Computed values

Within r²SCAN, MgScVO4 (Imma, no. 74) is found to have an average volume per atom of 11.2 Å3/atom.
Within r²SCAN+rVV10, HoAlS3 (R32, no. 155) is found to have an average volume per atom of 20.8 Å3/atom.
Within r²SCAN, MgBeGe (P4/nmm, no. 129) is found to have an average volume per atom of 15.4 Å3/atom.
Na2WTcO6 (R3, no. 146) was studied in r²SCAN, where its average volume per atom equals 12.5 Å3/atom.